Calculated properties

| compound | symmetry | system | theory | remark | result |
|---|---|---|---|---|---|
| PtScAs | F-43m, cubic | - | r2SCAN | - | formation energy -1.3 eV per atom |
| Pa2Pt2Y2Ce7O24 | Immm, orthorhombic | - | r2SCAN+U | - | density 8.11 g/cm³; energy above competing phases 36 meV/atom |
| Ni5Sr2KGe5 | P4/nmm, tetragonal | - | HSE06 | - | theoretical band gap 0.0 eV |
| (100)-oriented TiBaN2 surface | P2_1/c, monoclinic | - | r2SCAN | on (100), next to Ba and N | barrier to splitting adsorbed H2 in r2SCAN 0.10 eV; energy of H2's fragments side by side in r2SCAN -0.34 eV; transition-state energy for splitting H2 in r2SCAN -0.02 eV |
| HgBa2Te2 | P4/nmm, tetragonal | - | r2SCAN+rVV10, harmonic | - | lowest optical phonon at Γ (negative if imaginary) by r2SCAN 21 cm⁻¹; highest phonon at Γ without the LO shift by r2SCAN 114 cm⁻¹; lowest phonon among the waves that double the cell (negative if imaginary) by r2SCAN 9 cm⁻¹; most imaginary phonon (negative, or 0 if there is none) by r2SCAN 0 cm⁻¹; top of the phonon spectrum by r2SCAN 138 cm⁻¹; mean phonon frequency by r2SCAN 71 cm⁻¹ |
| In2GaAlO6 | Pna21 | - | r2SCAN | - | formation energy -2.2 eV per atom |
| (100)-oriented Ga16Zn5Ge3As24 surface | P2, monoclinic | - | r2SCAN | - | surface energy 0.7 J/m² |
| Bi2Sr3BaO | I4mm, tetragonal | - | r2SCAN+rVV10 | - | shear modulus 25 GPa; Young's modulus 63 GPa |
| Zr2SmN3 | P6_3mc, hexagonal | - | r2SCAN | - | bulk modulus 222 GPa |
| Y2MnIr5B2 | P4/mbm | (101) surface | r2SCAN | - | surface energy 2.1 J/m² |
| Mn5GeSi2 | Cmcm, orthorhombic | - | r2SCAN | - | shear modulus 81 GPa; Young's modulus 204 GPa |
| Ba4Mn4MoO28P7 | P1, triclinic | - | r2SCAN+U | - | shear modulus 24 GPa; Young's modulus 63 GPa |
| ordered CdTe0.75Se0.25 | P6_3mc, hexagonal | - | r2SCAN | - | formation energy -0.6 eV per atom |
| In4MgON4 | Pmn2_1, orthorhombic | start: HSE06 | G₀W₀@HSE06 | - | least direct gap by G0W0 from HSE06 1.11 eV; excess of the least direct gap over the band gap by G0W0 from HSE06 0.00 eV |
| ω-phase Al7Cu2Fe | - | - | r2SCAN | - | bulk modulus 123 GPa |
| Al2CaTe4 | I422, tetragonal | neutral tellurium monovacancy | r2SCAN with the RPA's correction | - | energy of a vacancy of Te with the RPA's correction 2.74 eV |